P1 Sc1 Te1 (P4/nmm, tetragonal), keeping the ScAsTe lattice by HSE06 => calculated band gap Eg 0.00 eV
C1 Cr2 N1 (P-6m2, hexagonal) by LDA => calculated band gap Eg 0.00 eV
In4CuO7 (indium copper oxide) (C2/m, monoclinic), pressure: 8 GPa by PBEsol => calculated band gap Eg 0.00 eV
antiperovskite Ba3SnO (Pm-3m, cubic), +1.5% biaxial strain parallel to (001) by WC => calculated band gap Eg 0.00 eV
ordered Mg0.4Cd0.6S (I-4m2, tetragonal), keeping the Mg2Cd3Se5 lattice by optB86b-vdW => calculated band gap Eg 1.37 eV
PtNi3Ge4 (Pm) by PBEsol => calculated band gap Eg 0.00 eV
Ca-Zr-Mo compound CaZr2Mo (P4/mmm, tetragonal) by TM => calculated band gap Eg 0.00 eV
Cu2 S1 Se3 Si1 Zn1 (P1, triclinic) by AM05 => calculated band gap Eg 1.14 eV